compound	space group	method	wavenumber of the lowest-lying optical phonon at the Brillouin zone centre (negative if imaginary) [cm^-1]	electron-phonon mass enhancement parameter λ	average distance an electron travels between collisions at 300 K [nm]
AgLaY	Cmcm, orthorhombic	PBEsol	48.80	0.557	2.885